Simulation summary

formula	system	functional	remark	lower limit of log10 of the uptake rate on Mo(110) over that on bare HfO2 (400 °C)	lower limit of log10 of the uptake rate on Mo(110) over that on bare HfO2 (550 °C)	upper limit of log10 of the uptake rate on Mo(110) over that on bare HfO2 (400 °C)	upper limit of log10 of the uptake rate on Mo(110) over that on bare HfO2 (550 °C)
bare Mo(110) versus bare amorphous HfO2	initial uptake of MoCl5 after the inhibitor aniline (100 Pa; a full layer wherever it stays), precursor gas at 10 Pa	transition-state theory on r²SCAN+rVV10 (no better than guessing on published processes)	this method missed its lab check on sticking probabilities; first steps on ideal surfaces, not a film's selectivity; one patch of a glass that a learned potential made; the limits are for a further step that takes 1 s or no time; this approach missed its lab check on selectivity; uptake on bare HfO2 may be too high	-1.8	-2.3	0.0	0.0